GGA-PBEsol run on Ru (P63/mmc), solute element Al at the (0001)-oriented free surface, B ledge (close-packed, triangular-microfacet riser) in an alternating A/B step train on the (01-19) vicinal plane, not reconstructed, 10.5 Å mean terrace width, one Al for each 8.1 Å of ledge, fcc-hollow aluminum adatom on the terrace (remark: not checked against measurements; on a coarse k-mesh) finished: relative energy ΔE with respect to the preferred terrace adatom site = 0.15 eV